Simulation summary

clean Ru(0001) surface, loss peak (mostly the C-H stretch of CH3 bonded to N; the 2nd highest in wavenumber of 3 such) in the infrared difference spectrum (after less before, reacting groups only, field normal to the surface, 20 cm-1 line width) of the step NMe2* + H* → HNMe2 (earlier: HNMe2 dissociates at a bond to H), A_cell = 1.0 nm² | r2SCAN+rVV10 (remark: not checked against measurements; the product may have lower forms) | infrared intensity lost (per cell, as that of one line of the same height): 8.6 km/mol
SiC (P63mc), 4H polytype, in biaxial tension in (10-10), equal strains in the plane, free along its normal | DFT (r2SCAN) | strain energy (at 0.8% biaxial strain): 2.3 meV/atom | strain energy (at 2% biaxial strain): 14.2 meV/atom | strain energy (at 4% biaxial strain): 54.9 meV/atom | strain energy (at 6% biaxial strain): 118.8 meV/atom | strain energy (at 8% biaxial strain): 202.3 meV/atom | strain energy (at 10% biaxial strain): 302.4 meV/atom
bare RuAl(110), surface Al atom (bonded to 6 Ru and 3 Al, and to Cl of the adsorbate; level with the adsorbate-free surface's top heavy atom) beside reacted AlCl3 (split into AlCl2 (on Ru) and Cl (on Al and Ru)), coverage 1.00 per nm² | RPBE ΔSCF on r2SCAN+rVV10 geometries (remark: its lab check passed, but had no case like this; other products may be lower) | core-level Al 2p3/2 binding-energy shift (relative to the substrate's own line): 0.81 eV
aqueous cleavage of the Si-N bond of SiF3-NHSiH3 (a cluster model of silicon nitride) by water (helped by NH4⁺), extra explicit waters: 3, etchant: 1 M, mechanism: associative | B3LYP-D4/C-PCM (remark: this method missed its lab check; ωB97M-V's Si-N barriers are far below those from measured etch rates) | Gibbs energy rise at 25 °C (between the two points that set ωB97M-V's barrier): 29.9 kJ/mol